Computed values

According to LC-ωPBE-D3(BJ)/SMD//B3LYP-D4, the aqueous reaction H3PO4 + Si(OH)(OSiH3)(NHSiH3)2 → Si(OH)(NHSiH3)2(OP(O)(OH)2) + SiH3(OH) (undissociated molecules at 1 mol/L in pure water, no explicit solvent) (remark: checked against only a few measurements) has a Gibbs energy of reaction at 25 °C of 2.4 kJ/mol.
According to r2SCAN+rVV10, tetragonal (P42/nmc) HfO2 with Gd on 6.25% of the cation sites and Nb on 6.25% of the cation sites (stress-free, one quasi-random Hf28Gd2Nb2O64 cell) (remark: the tetragonal cell is distorted, and is tetragonal only on average) has an effective coordination number of Gd of 7.7, a mean bond length of Gd of 2.334 Å, an effective coordination number of Hf of 6.6, a mean bond length of Hf of 2.135 Å, an effective coordination number of Nb of 4.5 and a mean bond length of Nb of 1.924 Å.
According to HSE06 hybrid DFT, YPt2Si2 (space group No. 129) (r2SCAN structure) has a ballistic conductance per area (across the (001) plane) of 0.435 ×10¹⁵ S/m², a ballistic conductance per area (across the (100) plane) of 0.687 ×10¹⁵ S/m², a ballistic conductance per area (across the (110) plane) of 0.675 ×10¹⁵ S/m², a ballistic conductance per area (across the (101) plane) of 0.656 ×10¹⁵ S/m² and a ballistic conductance per area (across the (111) plane) of 0.657 ×10¹⁵ S/m².
At the HISS level, an O vacancy near the interface of SiO2 on Si(001) under 1.5% biaxial compression (0.3 Å into the Si from interface 1, at a site bonded to 2 Si) (remark: one site in one model; shallow levels aren't counted) shows a stable charge across the gap of Si of 0.00 e.
According to ωB97M-V/SMD//B3LYP-D4, the first intermediate in the aqueous cleavage of the B-F bond of [B(OH)3-F]⁻ by water (helped by HF) (3 further explicit waters, etchant at 1 mol/L, dissociative path; at this point: with the bond broken and nothing in its place) has an intrinsic atomic orbital charge on the central B of 0.96 e and an intrinsic atomic orbital charge on the leaving F of -0.61 e.
At the HSE06 on r2SCAN geometries level, an In atom (bonded to 5 O; to 6 O without the defect; 2.83 Å from the defect) at an O vacancy (charge 0; the missing O was bonded to 4 In; nearest metals In at 1.8 Å, In at 2.0 Å, In at 2.8 Å, In at 2.8 Å and In at 3.7 Å) in amorphous In-Zn oxide (In:Zn = 5:1) (remark: such values missed their lab check, which had only other elements; a learned potential made the glass; the structure isn't a minimum in HSE06; it may ionize in a larger cell; includes a lasting rearrangement of the glass) shows a quadrupole coupling C_Q of ¹¹⁵In of 415 MHz.
At the ωB97M-V/SMD//B3LYP-D4 level, the aqueous cleavage of the Ti-N bond of Ti(OH)3-NHTi(OH)3 (a cluster model of the oxidised surface of a nitride of Ti) by NH2OH (by its O) (3 further explicit waters, etchant at 1 mol/L, a path on which the metal first binds the new group) (remark: this method missed its lab check; the change with temperature is unreliable; rough, as its top isn't a saddle; the metal has fewer neighbors than in many solids, so may react far more easily than its film; the metal may hold too few waters; ωB97M-V's barriers on metals are below measured ones; forms with a further bridge, which can be much lower, were left out) shows a Gibbs energy barrier at 80 °C (largest rise from the reactants or any minimum reached first) of 32.4 kJ/mol and a log10 of the Eyring rate per bond in s⁻¹ (80 °C, 1 mol/L of etchant) of 8.1.
According to rev-vdW-DF2 on r2SCAN+rVV10 geometries, single Ti atom on free-standing monolayer 1H-WSe2 with a V_WSe6 vacancy complex (one W and its six Se neighbours missing) (remark: not checked against measurements; may not be converged; the empty opening is metastable; leaving the opening costs more) has a barrier to pass through the sheet from where it lands of 0.10 eV.
At the scalar-relativistic ωB97M-V level, a neutral Sc atom interacting with a neutral Mo atom in vacuum (lowest electronic state found, relative to the separate atoms) (remark: not checked against measurements) shows an interaction energy (0.6 Å apart) of 875.8 eV, an interaction energy (0.7 Å apart) of 521.5 eV, an interaction energy (0.8 Å apart) of 305.8 eV, an interaction energy (0.9 Å apart) of 181.8 eV, an interaction energy (1 Å apart) of 111.5 eV and an interaction energy (1.1 Å apart) of 69.12 eV.
According to r2SCAN-D4//ωB97X-D3(BJ), the gas-phase dissociation SiH2(vinyl) → SiH(vinyl) + H (remark: not checked against measurements) has a bond dissociation energy at 0 K of 3.10 eV.
According to TASK on r2SCAN+rVV10 geometries, the WN/o-HfO2/WN stack in short circuit ((111)-oriented Pca2_1 film, W-terminated (0001) electrodes) (6 cation planes thick, NiAs-type WN strained to fit the film, abrupt single-domain model, polarization counted from cubic fluorite) (remark: the same calculation in HSE06 missed its lab check; the electrode is strained by up to 5.0%) has an electron barrier (interface that the polarization points away from) of 2.09 eV, an electron barrier (interface that the polarization points toward) of 2.86 eV, a hole barrier (interface that the polarization points away from) of 3.72 eV and a hole barrier (interface that the polarization points toward) of 2.95 eV.
At the optB88-vdW//rev-vdW-DF2 level, MoO2I2(ads) → MoOI2(ads) + O(ads) on the Mo(111) surface (remark: the same calculation in rev-vdW-DF2 missed its lab check; it probably has a faster way to split) shows an energy of the transition state relative to the gas-phase reactant of -6.54 eV.
At the HSE06 hybrid DFT level, Ga migration by the interstitial mechanism in monoclinic ZrO2 (space group P21/c) (path: the lowest for long-range travel along one line, charge +1) (remark: a rival form or path lies close; not checked against measurements) shows a migration volume (positive if pressure raises the barrier) of 8.5 Å³, a slope of the migration barrier with tensile biaxial strain in the (001) plane of 46 meV/% and a slope of the migration barrier with tensile strain under uniaxial stress along [100] of 75 meV/%.
At the r2SCAN meta-GGA level, an O atom (bonded to 2 In, 1 Ga and 1 Zn; 2.81 Å from the defect) at an O vacancy holding one H (charge -1; as H on metal; the missing O was bonded to 1 Ga and 2 Zn; nearest metals Zn at 1.6 Å, Zn at 1.9 Å, Ga at 2.0 Å, Zn at 2.9 Å and Ga at 3.3 Å) in amorphous phase of In-Ga-Zn-O with 1:1:2 cation stoichiometry (remark: not checked against measurements; a learned potential made the glass; it may ionize in a larger cell; metals trap two of the electrons, and in HSE06 such forms are almost never as stable as charge +1; without the cell's charged background, about 0.2 eV higher per unit of positive charge; with the core hole its sign may differ) shows an initial-state O 1s binding-energy shift (relative to its element's mean in the defect-free film) of -0.01 eV and an initial-state O 1s binding-energy shift (relative to the same atom without the defect) of 0.00 eV.
At the r2SCAN+rVV10 level, Al0.75Sc0.25N in the flat-layer P6_3/mmc-type hexagonal structure (planarity imposed), 8.33% of cation sites occupied by Ga (clamped to the wurtzite phase's (0001) plane at -3% biaxial strain, one quasi-random Al32Sc12Ga4N48 cell) (remark: not checked against measurements) shows an energy relative to the wurtzite film of 553.7 meV per formula unit.
According to r2SCAN+rVV10//rev-vdW-DF2, the reaction MoOCl3* → MoCl3* + O* on Si-terminated Mo3Si(110) (remark: this method puts whole depositions too far uphill) has a reaction energy (each species adsorbed separately) of -0.08 eV.
According to rev-vdW-DF2//r2SCAN+rVV10, hexafluoroacetylacetone (enol) adsorbed on bare β-Ga2O3(010) (coverage 0.73 per nm², intact) (remark: not checked against measurements; the surface is metastable, as it has a lower form; at best metastable, as a reacted form is lower in r2SCAN+rVV10; a bond of the surface opens) has an adsorption energy (negative if bound) of -1.97 eV.
At the PBEsol (partly with r2SCAN force constants) + T-matrix level, arsenic incorporated on the phosphorus sublattice in cubic AlP (neutral) (remark: not checked against measurements) shows a resonant phonon-scattering frequency of 2.8 THz.
At the PBEsol ΔSCF on r2SCAN+rVV10 geometries level, a C atom (bonded to 2 H and 2 C; one of 2 alike) of intact adsorbed BuOH on clean W(110) (coverage 0.88 per nm²) (remark: not checked against measurements) shows a core-level C 1s binding-energy shift (relative to C bonded to 2 H and 2 C in gaseous BuOH, 1.52 and 1.52 Å from its heavy neighbours, after adding the adsorbate-free surface's work function) of -0.52 eV.
At the r2SCAN meta-GGA level, an O atom (bonded to 3 In and 1 Zn; 2.89 Å from the defect) at an O vacancy holding one H (charge -1; as H on metal; the missing O was bonded to 3 In; nearest metals In at 1.5 Å, In at 2.1 Å, In at 2.4 Å, Zn at 2.4 Å and In at 3.6 Å) in amorphous In-Zn oxide (In:Zn = 2:1) (remark: not checked against measurements; a learned potential made the glass; it may ionize in a larger cell; metals trap two of the electrons, and in HSE06 such forms are almost never as stable as charge +1; includes a lasting rearrangement of the glass; without the cell's charged background, about 0.2 eV higher per unit of positive charge; with the core hole its sign may differ) shows an initial-state O 1s binding-energy shift (relative to its element's mean in the defect-free film) of 0.62 eV and an initial-state O 1s binding-energy shift (relative to the same atom without the defect) of 0.39 eV.
According to r2SCAN meta-GGA, fluorine incorporated on the carbon sublattice neighboring a carbon antisite on the silicon site in 4H-SiC (space group No. 186) (4H polytype, charge -1, Cs symmetry, local vibrational mode: the only one, mostly of atoms other than the defect's C and F, in a phonon gap) has a share of the mode's kinetic energy (on a C 1.62 Å from the defect's C) of 0.25, a share of the mode's kinetic energy (on a C 1.61 Å from the defect's C, the higher in share of 2 such) of 0.11, a share of the mode's kinetic energy (on a C 1.61 Å from the defect's C, the lower in share of 2 such) of 0.10 and a share of the mode's kinetic energy (on the defect's C) of 0.04.
At the r2SCAN meta-GGA level, La on Ti's site in a stack of orthorhombic Hf0.5Zr0.5O2 between TiN(111) electrodes with 5.6 more O per nm² (in the electrode's outer plane at interface 1, at a site bonded to 3 N + 3 O, 6.3×10¹³ per cm²) (remark: one site in one model; not checked against measurements) shows a formation energy at the electrode's Fermi level (against double hcp La and hcp Ti) of 2.44 eV.
At the BEEF-vdW on rev-vdW-DF2 geometries level, an ordered monolayer of the aminosilane C14H16F17NSi (O-H* + R-SiMe2(NMe2) → O-SiMe2R* + HNMe2, R = 1H,1H,2H,2H-perfluorodecyl) on α-cristobalite SiO2(101) slab with a single-silanol surface coverage of 4.9 per nm² (2.45 molecules per nm², 2 per cell) (remark: not checked against measurements) shows a reaction energy per molecule (from the uncoated surface and the gas, negative if favourable) of -1.63 eV.
At the r2SCAN+rVV10 level, tetragonal (P42/nmc) HfO2 (clamped to the polar phase's (101) plane at -1% biaxial strain, in its own lowest orientation) (remark: this method missed its lab check; functionals disagree widely) shows a mean static permittivity (at fixed strain) of 59.3, a static permittivity normal to the film (at fixed strain, with its fourfold axis at about 45° to the film's normal) of 55.6, a lowest principal static permittivity (at fixed strain) of 16.6, a middle principal static permittivity (at fixed strain) of 73.1 and a highest principal static permittivity (at fixed strain) of 88.1.